DFT results

Task: estimate the r2SCAN+rVV10 result for HgGa2Br8 (C2/c).
Answer: average Hg Bader charge 0.78 e, average Ga Bader charge 1.40 e and average Br Bader charge -0.45 e